When Cs2CaCrBr6 (space group C2/m) is calculated with r2SCAN+U+rVV10 shifted to the HSE06 gap, the refractive index for 589 nm light polarised at an angle of 36° to the a-axis is 1.77, the nb(589 nm) is 1.78 and the refractive index at 589 nm at 34° to the c axis is 1.79.
We ran r2SCAN shifted to the HSE06 gap on Ba2CaO2Cl2 (space group I4/mmm) and found that its ordinary refractive index at 589 nm is 1.84 and its refractive index nc at 589 nm is 1.86.
We ran r2SCAN+rVV10 shifted to the HSE06 gap on C10H10Cl4N4Zn (space group C2/c) and found that its refractive index at 589 nm at 35° to the c axis is 1.69, its nb(589 nm) is 1.77 and its refractive index for 589 nm light polarised at an angle of 52° to the a-axis is 2.02.
We ran r2SCAN+rVV10 shifted to the HSE06 gap on C20H16Cl2O4S2 (space group P-1) and found that its refractive index at 589 nm at 41° to the c axis is 1.73, its refractive index for 589 nm light polarised at an angle of 38° to the a-axis is 1.93 and its n (λ = 589 nm, E at 27° to b) is 2.00.
When C18H12N2O6 (space group P-1) is calculated with r2SCAN+rVV10 shifted to the HSE06 gap, the refractive index for 589 nm light polarised at an angle of 34° to the a-axis is 1.63, the n (λ = 589 nm, E at 36° to b) is 1.95 and the refractive index at 589 nm at 43° to the c axis is 2.32.
We ran r2SCAN+rVV10 shifted to the HSE06 gap on GdHICl (space group P-3m1) and found that its ordinary refractive index at 589 nm is 2.19 and its refractive index nc at 589 nm is 2.12.
When SrCaB5O9Cl·H2O (space group P1) is calculated with r2SCAN shifted to the HSE06 gap, the n (λ = 589 nm, E at 36° to b) is 1.64, the refractive index at 589 nm at 40° to the c axis is 1.65 and the refractive index for 589 nm light polarised at an angle of 22° to the a-axis is 1.68.
When C14H18O10S2 (space group P-1) is calculated with r2SCAN+rVV10 shifted to the HSE06 gap, the n (λ = 589 nm, E at 54° to b) is 1.57, the n (λ = 589 nm, E at 37° to b) is 1.75 and the refractive index at 589 nm at 36° to the c axis is 1.79.
When K2Np3TiO12 (space group R-3m) is calculated with r2SCAN shifted to the HSE06 gap, the ordinary refractive index at 589 nm is 2.14 and the refractive index nc at 589 nm is 2.15.
When alpha-AgGaO2 (space group R-3m) is calculated with r2SCAN shifted to the HSE06 gap, the ordinary refractive index at 589 nm is 2.35 and the refractive index nc at 589 nm is 2.23.
When CuPtSbSe3 (space group P212121) is calculated with r2SCAN shifted to the HSE06 gap, the refractive index n along [100] at λ = 589 nm is 4.29, the nb(589 nm) is 4.38 and the refractive index nc at 589 nm is 4.37.
When α-hafnium nitride iodide is calculated with r2SCAN+rVV10 shifted to the HSE06 gap, the refractive index n along [100] at λ = 589 nm is 2.72, the nb(589 nm) is 2.44 and the refractive index nc at 589 nm is 2.37.